Computed values

chalcopyrite silver aluminum sulfide (+4.5% shear strain between [110] and [001]) was studied in DFT-r2SCAN, where its calculated Eg equals 2.50 eV. When unstrained AgAlS2 (chalcopyrite, I-42d) is measured, the band gap is 3.13 eV.
In3AlNAs3 (P3m1, #156) (-1.2% biaxial strain in the (0001) plane) was studied in TM, where its calculated Eg equals 0.00 eV.
LaSiO (R-3m, #166) was studied in DFT-PBEsol, where its calculated Eg equals 0.48 eV.
Within GW (G0W0 from r2SCAN), CuAg3Hg2Si2S8 (P1, #1) (at 0.5 GPa) is found to have a calculated Eg of 1.33 eV.
TaPd9Ga2 (I4/mmm) (I4/mmm order with 56% unlike pairs) was studied in DFT-HSE06, where its calculated Eg equals 0.00 eV.
XeC2O4F2 (C2/m, #12) (at 6 GPa) was studied in DD-RSH-CAM, where its calculated Eg equals 7.02 eV.
ordered In0.625Ga0.375S (P3m1, #156) was studied in r2SCAN+D3(BJ), where its calculated Eg equals 1.36 eV.
Pb2SiC (R3m, #160) (at 1 GPa) was studied in DFT-HSE06, where its calculated Eg equals 0.00 eV.